[PBEsol] Heusler MnCo₂Si, +2.25% shear deformation between [110] and [001]: mean distance to the nearest neighbour = 2.380 Å, shortest distance from Si to its first shell of neighbours = 2.377 Å, longest distance from Si to its first shell of neighbours = 2.438 Å
[PBE] Sn₃Ca₂BaO₉ (P4/mmm), at the lattice parameters of BaSr₂Sn₃O₉: mean distance to the nearest neighbour = 2.221 Å, mean distance from the Ca site to its 12 nearest neighbours = 2.890 Å
[PBEsol] GaInO₃ (R32), +3% equibiaxial strain in (10-10), other strain components zero: mean distance to the nearest neighbour = 2.060 Å, shortest distance from O to its first shell of neighbours = 1.999 Å, longest distance from O to its first shell of neighbours = 2.143 Å
[PBEsol] Ga₃Mo₂ (P4/m), at the lattice parameters of Ta₂Ga₃: mean distance to the nearest neighbour = 2.554 Å, mean distance from the Mo site to its 12 nearest neighbours = 2.846 Å
[PBE] vanadium diselenide, 2D sheet, uniaxial strain ε_xx = -1.5%, x ∥ shortest lattice vector: mean distance to the nearest neighbour = 2.489 Å, height between the outermost atoms = 3.174 Å, shortest distance from V to its first shell of neighbours = 2.489 Å, longest distance from V to its first shell of neighbours = 2.501 Å, transverse strain in the plane = 0.265 %
[PBE+D3(BJ)] HfSSe (Pm), -1.5% equibiaxial strain in (001), other strain components zero: mean distance to the nearest neighbour = 2.564 Å, shortest distance from Se to its first shell of neighbours = 2.636 Å, longest distance from Se to its first shell of neighbours = 2.661 Å
[PBE] rutile molybdenum dioxide (P4₂/mnm), under uniaxial strain of -3% in the [110] direction, other dimensions fixed: mean distance to the nearest neighbour = 1.987 Å, shortest distance from Mo to its first shell of neighbours = 1.960 Å, longest distance from Mo to its first shell of neighbours = 2.052 Å
[LDA] Co₂CaO₄ (Cmcm), -2.25% equibiaxial strain in (001), other strain components zero: mean distance to the nearest neighbour = 1.901 Å, shortest distance from Co to its first shell of neighbours = 1.826 Å, longest distance from Co to its first shell of neighbours = 2.007 Å